Task: estimate the MACE-MPA-0 (machine-learned potential) result for Li3SbO4 [P-43n].
Answer: E_f -1.8 eV/atom

Task: estimate the HSE06 result for γ-TeO2 [P212121] (+2.25% shear strain between [010] and [100]).
Answer: electron effective mass 0.70 m_e

Q: What does HSE06 give for Rb2TeSeS4 [P1]?
A: The cell volume per atom is 33 Å3/atom.

Q: What does r2SCAN give for the cesium potassium palladium hydride Cs3KPd2H4 [Amm2] (remark: doubtful)?
A: The orientationally averaged effective hole mass (harmonic average) is 2.822 m_e.